Calculated properties

Formula; Symmetry; System; Functional; Smallest-magnitude principal component of the carbon-13 HFC tensor [MHz]; ¹³C hyperfine principal value A_2 (intermediate in magnitude) [MHz]; Largest-magnitude principal value of the ¹³C hyperfine tensor [MHz]; Core-polarization contribution to the ¹³C isotropic hyperfine coupling constant [MHz]
3C-SiC; F-43m; Mo substitutional on Si, 3C polytype, charge +1, spin 1/2, about D2d symmetry, nucleus: C with 3 Si at 1.89 to 1.91 Å and 1 Mo at 1.98 Å, 1.98 Å from the atom with the most spin, mean of 4 alike; HSE06; -10.8; -15.0; -17.7; 1.48
diamond (C); -; substitutional S, charge +1, spin 1/2, about C3v symmetry, nucleus: C with 4 C at 1.53 to 1.55 Å, 3.9 Å from the atom with the most spin, mean of 6 alike; HSE06; 6.67; 6.73; 8.32; -0.18